Calculated properties

[DFT (r2SCAN)] Li3Au5S4 (R-3m), (40-41) surface: surface energy γ = 0.4 J/m²
[r2SCAN, for the best-conducting or the mean polarisation] Na4Li2GeSbS2 (I4/mmm): photon energy at which the interband ε_2 reaches 1 for the best-conducting or the mean polarization = 0.40 eV, energy ħω_pl of the lowest plasma resonance (highest-conductivity or mean polarisation) = 3.04 eV
[vdW-DF-cx] MgAs2Te4 (R-3m): calculated density = 5.96 g/cm3, formation energy with respect to competing phases = 30 meV/atom
[DFT (r2SCAN)] HfTa2Sb(101) surface (P4_2/mmc): surface energy γ = 1.6 J/m²
[DFT (r2SCAN)] Nb3W (Immm), (010) surface: surface energy γ = 2.5 J/m²
[DFT (r2SCAN)] BaC6Te (R3c) (remark: without LO-TO splitting): top zone-centre optical mode = 1989 cm⁻¹
[r2SCAN, quasi-harmonic to first order] sodium azide (R-3m): thermodynamic Gruneisen parameter γ_th at T = 300 K from the r2SCAN meta-GGA = 1.22
[DFT (r2SCAN)] Y4In3SnN4 (P4/nmm): calculated density = 6.39 g/cm3, formation energy with respect to competing phases = 72 meV/atom, cohesive energy E_c = 5.07 eV atom⁻¹, N(E_F) = 0.19 per eV per atom
[r2SCAN+rVV10] Ba4GeSb4 (P-43n): calculated density = 5.18 g/cm3, formation energy with respect to competing phases = 6 meV/atom, cohesive energy E_c = 3.77 eV atom⁻¹
[r2SCAN+U] cadmium metavanadate (C2/m): modulus of rigidity (G) = 29 GPa, E = 70 GPa
[r2SCAN+rVV10] HgZn4Te5 (P2_1): modulus of rigidity (G) = 22 GPa, E = 57 GPa
[hybrid DFT (HSE06)] molybdic anhydride (Pbcn): magnetic moment = 0.0 Bohr magnetons per atom